According to r²SCAN, a H interstitial defect in Ra2Mg16In intermetallic (space group R3m) has a binding energy E_b of one inserted H atom of 0.24 eV, an effective volume of one added hydrogen atom of -0.2 Å^3 and a change in total magnetic moment of the cell on adding one H atom of 0.00 μ_B.
At the r²SCAN level, a H interstitial defect in titanium vanadium carbide (Ti5VC4) (space group C2/m) shows a binding energy E_b of one inserted H atom of 0.82 eV, an effective volume of one added hydrogen atom of 0.4 Å^3 and a change in total magnetic moment of the cell on adding one H atom of 2.55 μ_B.
At the r²SCAN+rVV10 level, a H interstitial defect in Cd3Zn2TeSe4 (space group Imm2) shows a binding energy E_b of one inserted H atom of -1.85 eV, an effective volume of one added hydrogen atom of 0.3 Å^3 and a change in total magnetic moment of the cell on adding one H atom of 1 μ_B.
According to r²SCAN, a H interstitial defect in yttrium silicide (Y8Si11) (space group Imm2) has a binding energy E_b of one inserted H atom of 0.54 eV, an effective volume of one added hydrogen atom of 0.1 Å^3 and a change in total magnetic moment of the cell on adding one H atom of 0.00 μ_B.
According to r²SCAN, a H interstitial defect in lanthanum iridium arsenide (LaIrAs) (space group I4_1md) has a binding energy E_b of one inserted H atom of 0.22 eV, an effective volume of one added hydrogen atom of 1.4 Å^3 and a change in total magnetic moment of the cell on adding one H atom of 0.00 μ_B.
At the r²SCAN level, a H interstitial defect in palladium telluride (Pd3Te2) (space group Cmcm) shows a binding energy E_b of one inserted H atom of -0.34 eV, an effective volume of one added hydrogen atom of 6.4 Å^3 and a change in total magnetic moment of the cell on adding one H atom of 0.00 μ_B.
According to MS2, interstitial H in BaPd4B (space group Pnma) (remark: in a cell of 24 atoms) has a binding energy E_b of one inserted H atom of 0.04 eV and an effective volume of one added hydrogen atom of 4.6 Å^3.
At the r²SCAN level, a H interstitial defect in hafnium gallium carbide (Hf3GaC) (space group Cmcm) shows a binding energy E_b of one inserted H atom of 0.86 eV, an effective volume of one added hydrogen atom of 0.6 Å^3 and a change in total magnetic moment of the cell on adding one H atom of 0.00 μ_B.
At the r²SCAN+rVV10 level, interstitial H in BiIn4Te3 (space group I4/mmm) shows a binding energy E_b of one inserted H atom of -0.85 eV, an effective volume of one added hydrogen atom of 12.6 Å^3 and a change in total magnetic moment of the cell on adding one H atom of 0.00 μ_B.
According to r²SCAN, a H interstitial defect in LaMgGa intermetallic (space group P-62m) has a binding energy E_b of one inserted H atom of 0.37 eV, an effective volume of one added hydrogen atom of 2.1 Å^3 and a change in total magnetic moment of the cell on adding one H atom of 0.00 μ_B.
At the r²SCAN level, interstitial H in Ca3Ga2Sn2 (space group Immm) shows a binding energy E_b of one inserted H atom of 0.11 eV, an effective volume of one added hydrogen atom of -0.6 Å^3 and a change in total magnetic moment of the cell on adding one H atom of 0.00 μ_B.
According to r²SCAN, interstitial H in La2Ni4GaSi3 (space group P-4m2) (remark: in a cell of 20 atoms) has a binding energy E_b of one inserted H atom of 0.09 eV and an effective volume of one added hydrogen atom of 3.4 Å^3.
At the r²SCAN level, a H interstitial defect in barium platinum germanide (BaPtGe2) (space group Cmcm) shows a binding energy E_b of one inserted H atom of 0.11 eV, an effective volume of one added hydrogen atom of 2.0 Å^3 and a change in total magnetic moment of the cell on adding one H atom of 0.00 μ_B.
According to r²SCAN, interstitial H in Fe5GeB2 (space group I4/mcm) has a binding energy E_b of one inserted H atom of -0.25 eV and an effective volume of one added hydrogen atom of 1.6 Å^3.
At the r²SCAN level, a H interstitial defect in orthorhombic MgSnN2 (remark: may include the filling of a band) shows a binding energy E_b of one inserted H atom of -1.17 eV.
According to r²SCAN, a H interstitial defect in CaF2-type CoSi2 has a binding energy E_b of one inserted H atom of -0.89 eV, an effective volume of one added hydrogen atom of 2.8 Å^3 and a change in total magnetic moment of the cell on adding one H atom of 0.00 μ_B.
At the r²SCAN level, interstitial H in HfZr3N (space group Pmn21) shows a binding energy E_b of one inserted H atom of 0.93 eV, an effective volume of one added hydrogen atom of 1.3 Å^3 and a change in total magnetic moment of the cell on adding one H atom of 0.00 μ_B.
At the r²SCAN level, interstitial H in Zr4AlC2 (space group Cmcm) shows a binding energy E_b of one inserted H atom of 1.08 eV, an effective volume of one added hydrogen atom of 1.1 Å^3 and a change in total magnetic moment of the cell on adding one H atom of 0.00 μ_B.
According to r²SCAN, interstitial H in Ti4Ge3Si (space group P21/m) has a binding energy E_b of one inserted H atom of -0.25 eV, an effective volume of one added hydrogen atom of 1.3 Å^3 and a change in total magnetic moment of the cell on adding one H atom of 0.00 μ_B.
According to r²SCAN, a H interstitial defect in BaAl11 intermetallic (space group I4_1/amd) has a binding energy E_b of one inserted H atom of -0.36 eV, an effective volume of one added hydrogen atom of 1.4 Å^3 and a change in total magnetic moment of the cell on adding one H atom of 0.00 μ_B.
At the r²SCAN level, a H interstitial defect in uranium hafnium nitride (U3HfN4) (space group P2/c) shows a binding energy E_b of one inserted H atom of -0.22 eV, an effective volume of one added hydrogen atom of 4.5 Å^3 and a change in total magnetic moment of the cell on adding one H atom of 1.42 μ_B.
According to r²SCAN, a H interstitial defect in MoNi2Rh intermetallic (space group Pmm2) has a binding energy E_b of one inserted H atom of -0.17 eV, an effective volume of one added hydrogen atom of 2.1 Å^3 and a change in total magnetic moment of the cell on adding one H atom of 0.00 μ_B.
According to r²SCAN, interstitial H in Lu2O3 (space group Ia-3) has a binding energy E_b of one inserted H atom of -2.16 eV, an effective volume of one added hydrogen atom of 1.3 Å^3 and a change in total magnetic moment of the cell on adding one H atom of 1 μ_B.
According to r²SCAN, interstitial H in UPt2Ga (space group P63/mmc) has a binding energy E_b of one inserted H atom of -0.05 eV, an effective volume of one added hydrogen atom of 4.4 Å^3 and a change in total magnetic moment of the cell on adding one H atom of 0.08 μ_B.
According to r²SCAN, interstitial H in akimotoite (MgSiO3) (space group R-3) has a binding energy E_b of one inserted H atom of -3.50 eV, an effective volume of one added hydrogen atom of 2.6 Å^3 and a change in total magnetic moment of the cell on adding one H atom of 1 μ_B.
At the r²SCAN level, a H interstitial defect in molybdenum nickel phosphide (MoNiP2) (space group P6_3/mmc) shows a binding energy E_b of one inserted H atom of -0.78 eV, an effective volume of one added hydrogen atom of 2.4 Å^3 and a change in total magnetic moment of the cell on adding one H atom of 0.00 μ_B.
At the r²SCAN level, a H interstitial defect in Er2Pd3Al9 intermetallic (space group Cmcm) (remark: 4f moments left out) shows a binding energy E_b of one inserted H atom of -0.42 eV, an effective volume of one added hydrogen atom of 2.4 Å^3 and a change in total magnetic moment of the cell on adding one H atom of 0.00 μ_B.
According to r²SCAN, a H interstitial defect in titanium niobium carbide (Ti3NbC2) (space group R-3m) has a binding energy E_b of one inserted H atom of 0.82 eV, an effective volume of one added hydrogen atom of 0.3 Å^3 and a change in total magnetic moment of the cell on adding one H atom of 0.00 μ_B.
At the r²SCAN level, interstitial H in HoPtIn (space group P-62m) (remark: 4f moments left out) shows a binding energy E_b of one inserted H atom of 0.37 eV, an effective volume of one added hydrogen atom of 3.1 Å^3 and a change in total magnetic moment of the cell on adding one H atom of 0.00 μ_B.
According to r²SCAN, a H interstitial defect in nickel boride (Ni3B) (space group Pnma) has a binding energy E_b of one inserted H atom of -0.02 eV, an effective volume of one added hydrogen atom of 2.0 Å^3 and a change in total magnetic moment of the cell on adding one H atom of 0.00 μ_B.
According to r²SCAN, interstitial H in DyPdZn (space group P-62m) (remark: 4f moments left out) has a binding energy E_b of one inserted H atom of 0.25 eV, an effective volume of one added hydrogen atom of 3.9 Å^3 and a change in total magnetic moment of the cell on adding one H atom of 0.00 μ_B.
At the r²SCAN+rVV10 level, a H interstitial defect in MgSnAsP (space group I2_12_12_1) (remark: may include the filling of a band) shows a binding energy E_b of one inserted H atom of -1.55 eV.